Computed values

At the DFT-r2SCAN level, As₂Cr₂MnO₁₀ in Fddd, No. 70 shows a maximum atom-resolved spin moment of 4.620 μ_B.

At the DFT-PBE level, Cs2Ni2Cl3I3 in Cm (spins alternating (001) planes) shows a maximum atom-resolved spin moment of 1.340 μ_B and a relative energy E_rel (FM-initialized state taken as zero) of -4.79 meV per Ni atom.

At the DFT-r2SCAN level, Ba₂Mn₄O₁₁Y₂ in Cmmm, No. 65 shows a maximum atom-resolved spin moment of 3.720 μ_B.

According to DFT-PBEsol, FMn₇NaO₇ in P3m1, No. 156 (+1.6% uniaxial strain parallel to [0001]) (remark: not the ground state) has a maximum atom-resolved spin moment of 4.457 μ_B.